Formula	Case	Functional	Zn–S(leaving group) distance [angstrom]	Imaginary frequency magnitude [cm^-1]
first TS of aqueous Br2-mediated Zn-S bond oxidation in the ZnS model cluster Zn(OH)(H2O)2-SH	3 further explicit waters, etchant at 1 mol/L, multistep oxidation; at this point: S-Br forms	B3LYP-D4/C-PCM	2.287	81